Computed values

L12 Fe3Pt [Pm-3m]
functional: B3LYP
total magnetic moment per atom: 2.40 μB/atom
experimental value: saturation moment per atom 2.2 μB (Cu3Au (L1_2) type, ordered, extrapolated to 0 K, magnetization)